At the r²SCAN shifted to the HSE06 gap level, MgGa2GeO6 [C2/c] shows a direct-transition absorption onset at α = 1 × 10⁴ cm⁻¹ of 4.19 eV, a theoretical offset of the absorption onset above the band gap of 0.11 eV, a direct-transition absorption onset at α = 10 × 10⁴ cm⁻¹ of 5.49 eV, an α_dir(589 nm) of 0.00 per μm and a η_max of an ideal 0.5 μm thick solar cell (direct transitions only) of 0.0 %. At the r²SCAN+U level, KNaV4O9·2H2O [C2/c, #15] shows a band gap pressure coefficient of -9.9 meV/GPa, a theoretical bandgap volume deformation potential αV of 0.43 eV, a theoretical volume deformation potential of the minimum direct band gap of 0.41 eV, a d ln μ/d ln V of the magnetic moment μ of 0.14 and an incompressibility K of 43.0 GPa.